r²SCAN, against HSE06's band edges gives Li on Mg's site in Mg2ZnS3 (space group Cc) an energy separation between the deepest defect level and the nearest band edge of 0.98 eV and an acceptor level position above Ev of 0.98 eV.
r²SCAN, against HSE06's band edges predicts that Ru in an interstitial position in alumotantite (aluminum orthotantalate) has an energy separation between the deepest defect level and the nearest band edge of 1.71 eV.
a hydrogen-like model (on r²SCAN+rVV10's band mass) predicts that a substitutional Se impurity at the Bi site in Bi2OSr4 (space group I4mm, no. 107) (remark: a hydrogen-like estimate) has an energy separation between the deepest defect level and the nearest band edge of 0.01 eV and a Se donor ionization energy of 0.01 eV.
r²SCAN+rVV10, against HSE06's band edges predicts that interstitial Al in AgIn3As2Te2 (space group P-4m2) has an energy separation between the deepest defect level and the nearest band edge of 0.17 eV.